DFT results

compound & symmetry & system & method & remark & average displacement of first-nearest-neighbor atoms away from the defect site [Å] & maximum displacement of a host atom from its unrelaxed position [Å] \\
\hline
Hg2Zn2SeTe3 & Pm, no. 6 & neutral V_Hg defect (site 4 of 4), 32 atoms per supercell & r²SCAN & - & -0.250 & 0.381 \\
Ga8PAs7 & Pmm2 & neutral Ga vacancy (site 5 of 5), 32-atom cell & r²SCAN & - & -0.237 & 0.397 \\
SrBiO2Cl & P21/m, no. 11 & neutral V_Cl defect, 30 atoms per supercell & HSE06 & - & -0.004 & 0.086 \\
HfZr4Nb2N7 & Cm, no. 8 & neutral V_N defect (site 4 of 7), 42 atoms per supercell & r²SCAN & - & -0.014 & 0.109 \\
Cd5Zn2Se3Te4 & P1 & neutral Te vacancy (site 1 of 4), 28-atom cell & PBEsol & - & -0.396 & 0.985 \\
InGa6Sb7 & P1, no. 1 & neutral V_Sb defect (site 2 of 7), 28 atoms per supercell & r²SCAN & - & -0.345 & 1.225 \\
Sr2MgAg4Ga3 & P-4m2, no. 115 & neutral Mg_Ga defect (5-fold site), 30 atoms per supercell & r²SCAN & - & 0.153 & 0.266 \\
CoPtNi6 & P4/mmm, no. 123 & neutral V_Pt defect, 32 atoms per supercell & PBEsol & - & -0.060 & 0.066 \\
ScCu9In2 & C2/m, no. 12 & neutral V_In defect, 36 atoms per supercell & r²SCAN & - & -0.028 & 0.227 \\
AcOCl & P4/nmm, no. 129 & neutral V_Cl defect, 24 atoms per supercell & r²SCAN & - & -0.013 & 0.038 \\
Co2Ni2InSb & P-6m2, no. 187 & neutral V_In defect, 36 atoms per supercell & PBEsol & not the ground state & -0.279 & 1.334 \\
MgPd6Zn5 & Cmmm, no. 65 & neutral V_Zn defect (site 2 of 3), 36 atoms per supercell & r²SCAN & - & -0.018 & 0.106 \\
In8PAs6Sb & Cm, no. 8 & neutral In_As defect (site 3 of 6), 32 atoms per supercell & r²SCAN & - & 0.113 & 0.258 \\
Ta3Cu2 & I4/mmm, no. 139 & neutral V_Cu defect, 25 atoms per supercell & r²SCAN & - & -0.021 & 0.073 \\
MgHg2Zn3Te6 & P3m1, no. 156 & neutral V_Zn defect (site 3 of 3), 48 atoms per supercell & r²SCAN & - & -0.119 & 0.362 \\
Zn6Se5Te & Cm, no. 8 & neutral Te_Se defect (site 4 of 5), 36 atoms per supercell & r²SCAN & - & 0.130 & 0.133 \\